First-principles data

Task: estimate the rev-vdW-DF2 result for Ti2Pt2Se7Te [P3m1, No. 156] (in the Zr2Pt2Se7Te lattice).
Answer: mean NN distance 2.597 Å and average distance from the Ti site to its 6 nearest neighbors 2.625 Å